Simulation summary

NaZn2InS4 (R-3m)
functional: r²SCAN
total magnetic moment per atom: 0.00 μ_B/atom

RbMo4O12 (C2/m, #12), no spin
functional: r2SCAN+rVV10
formation energy: -2.17 eV/atom

NiF3 (nickel trifluoride) (R-3, #148)
functional: r2SCAN+U fit to orders, mean field
MFA Curie temperature from a fit to different magnetic orderings: 98 K

Bi3O3SF (P4/nmm, #129)
functional: HSE06
theoretical min. direct gap: 2.40 eV

CsGdCdTe3 (Cmcm, #63)
functional: PBE
total magnetic moment per atom: 0.00 μ_B/atom

YScAs (P4/nmm)
functional: PBE
formation energy: -1.05 eV/atom

NaMgH2 (P4/mmm, #123)
functional: r²SCAN
mean atomic volume: 13.8 Å³ per atom

K2CuF4 (potassium tetrafluorocuprate(II)) (Cmce, #64)
functional: r2SCAN+rVV10
remark: the magnetic order is undecided
maximum on-site magnetic moment: 0.76 μB
spontaneous magnetization: 0.11 T
magnetic energy difference ΔE = E_other − E_FM (lowest-energy other order): 0.0 meV per magnetic atom

NaCoMoCl6 (P312, #149)
functional: r2SCAN+U
volumetric mass density: 3.04 g/cm3

Cs3TlSn4 (Ama2)
functional: PBE
volumetric mass density: 4.46 g/cm3
atomisation energy per atom: 2.38 eV/atom

TlAgS (P213, #198)
functional: r2SCAN+rVV10
total magnetic moment per atom: 0.00 μ_B/atom

YRhTe (F-43m, #216)
functional: r²SCAN
shear modulus G: 49 GPa
tensile modulus: 127 GPa

ZrI2Br (Amm2, #38)
functional: HSE06
theoretical min. direct gap: 1.14 eV
volumetric mass density: 3.94 g/cm3
decomposition energy (negative if stable): 7 meV per atom

Sr2RhO4 (distrontium rhodate) (Cmce, #64)
functional: r²SCAN
total magnetic moment per atom: 0.14 μ_B/atom

RbCrS (P4/nmm, #129)
functional: r²SCAN
volumetric mass density: 3.02 g/cm3
decomposition energy (negative if stable): 131 meV per atom
atomisation energy per atom: 3.21 eV/atom
density of states at the Fermi level: 0.50 per eV per atom

KLuZnSe3 (Cmcm, #63)
functional: GW (G₀W₀@HSE06)
theoretical band gap: 3.96 eV